First-principles data

CuAgSbO3 [Pc] (at a pressure of 10 GPa) was studied in DFT (r2SCAN), where its conduction-band effective mass equals 1.63 m_0.